Simulation summary

r²SCAN predicts that CoZrB amorphous alloy (atomic ratio Co:Zr:B = 78:15:7) (remark: a learned potential made the glass) has a mass per unit volume of 8.260 g/cm^3, an average CN of 12.2, a bond length averaged over all bonds of 2.578 Å and a per-atom formation energy of -0.0293 eV per atom.
r2SCAN with HSE06's shift predicts that amorphous As29Si12Se59 (remark: a learned potential made the glass; this method failed a lab check: Tauc gap, between like materials) has a calculated Tauc optical gap of 1.84 eV.
r²SCAN gives a-Hf–Ti–La–O (15.1 at.% Hf, 12.7 at.% Ti, 6.5 at.% La and 65.6 at.% O) (remark: a learned potential made the glass) a low-frequency dielectric constant of 21.7.
r²SCAN predicts that a-La–Ba–Hf–O (31.1 at.% La, 7.4 at.% Ba, 2.5 at.% Hf and 59 at.% O) (remark: a learned potential made the glass) has a low-frequency dielectric constant of 25.1.
r²SCAN gives amorphous In49Sn40W11 oxide (remark: a learned potential made the glass) a low-frequency dielectric constant of 16.6.
HSE06 gives a-Al–La–Si–O (19.5 at.% Al, 14.4 at.% La, 5.1 at.% Si and 61 at.% O) (remark: a learned potential made the glass) a calculated band gap (tail states included) of 5.29 eV.
r2SCAN with HSE06's shift predicts that a-GeSiS (atomic ratio Ge:Si:S = 21:18:61) (remark: a learned potential made the glass) has a real part of the refractive index at 1550 nm of 2.166.
r2SCAN with HSE06's shift predicts that a-AsSeS (atomic ratio As:Se:S = 47:25:28) (remark: a learned potential made the glass) has a real part of the refractive index at 1550 nm of 2.754.
r²SCAN predicts that amorphous Al44Ta31Hf25 oxide (remark: a learned potential made the glass) has a low-frequency dielectric constant of 13.8.
r²SCAN gives a-La–Ti–Zr–O (13.5 at.% La, 11.7 at.% Ti, 10.3 at.% Zr and 64.4 at.% O) (remark: a learned potential made the glass) a low-frequency dielectric constant of 23.9.
r2SCAN with HSE06's shift gives a-Si–Zr–La–O (13.2 at.% Si, 12.5 at.% Zr, 9.1 at.% La and 65.2 at.% O) (remark: a learned potential made the glass) a calculated Tauc optical gap of 5.57 eV and a real part of the refractive index at 633 nm of 1.910.
r²SCAN predicts that a-Ta–Ge–O (22.7 at.% Ta, 6.8 at.% Ge and 70.5 at.% O) (remark: a learned potential made the glass) has a low-frequency dielectric constant of 15.1.
r2SCAN+rVV10 gives a-Al–Si–B–O (15.8 at.% Al, 11.3 at.% Si, 10.6 at.% B and 62.3 at.% O) (remark: a learned potential made the glass) a mass per unit volume of 2.459 g/cm^3, a Young's modulus E of 79.6 GPa, an average cation coordination number of 3.90, a bond length averaged over all bonds of 1.647 Å and a per-atom formation energy of -2.91 eV per atom.
r2SCAN with HSE06's shift gives a-Hf–Ta–O (16.4 at.% Hf, 14.5 at.% Ta and 69.1 at.% O) (remark: a learned potential made the glass) a calculated Tauc optical gap of 4.77 eV and a real part of the refractive index at 633 nm of 2.131.
r2SCAN with HSE06's shift predicts that a-Si–Ba–P–O (19.9 at.% Si, 12.5 at.% Ba, 4.4 at.% P and 63.2 at.% O) (remark: a learned potential made the glass) has a calculated Tauc optical gap of 6.43 eV and a real part of the refractive index at 633 nm of 1.625.
r2SCAN+rVV10 gives amorphous Sb32Se40Te28 (remark: a learned potential made the glass) a mass per unit volume of 5.476 g/cm^3, a Young's modulus E of 20.0 GPa, a bond length averaged over all bonds of 2.719 Å and a per-atom formation energy of -0.0924 eV per atom.
a learned potential predicts that amorphous Al55Si36La9 oxide has a density (d) of 2.986 g/cm^3, a number of atoms per unit volume of 74.92 atoms/nm³ and an average cation coordination number of 4.472.
r²SCAN gives a-Ta–Al–Zr–O (20.9 at.% Ta, 4.9 at.% Al, 4.9 at.% Zr and 69.3 at.% O) (remark: a learned potential made the glass) a low-frequency dielectric constant of 17.6.
r2SCAN+rVV10 gives a-BC:H (25 at.% B, 48 at.% C and 27 at.% H, 2.213 g/cm3) (remark: a learned potential made the glass) a Young's modulus E of 240 GPa, an average CN of 3.85, a bond length averaged over all bonds of 1.569 Å, a per-atom formation energy of 0.271 eV per atom and a P of 11 GPa.
r2SCAN+D3 gives amorphous Si13Sb11Te76 (remark: a learned potential made the glass) a ΔE$_{form}$ of 0.0358 eV per atom.
r2SCAN with HSE06's shift gives a-Si–Zr–Al–O (20.2 at.% Si, 8.2 at.% Zr, 5.8 at.% Al and 65.7 at.% O) (remark: a learned potential made the glass) a calculated Tauc optical gap of 5.87 eV and a real part of the refractive index at 633 nm of 1.656.
r2SCAN+rVV10 predicts that a-SiSeS (atomic ratio Si:Se:S = 36:21:43) (remark: a learned potential made the glass) has a mass per unit volume of 2.298 g/cm^3, a Young's modulus E of 13.1 GPa, an average CN of 2.73, a bond length averaged over all bonds of 2.197 Å and a per-atom formation energy of -0.519 eV per atom.
r2SCAN with HSE06's shift predicts that amorphous Ta62Hf20Y18 oxide (remark: a learned potential made the glass) has a calculated Tauc optical gap of 4.69 eV and a real part of the refractive index at 633 nm of 2.109.
r2SCAN with HSE06's shift gives a-GeSbTe (atomic ratio Ge:Sb:Te = 14:36:50) (remark: a learned potential made the glass; this method failed a lab check: Tauc gap, between like materials) a calculated Tauc optical gap of 0.527 eV.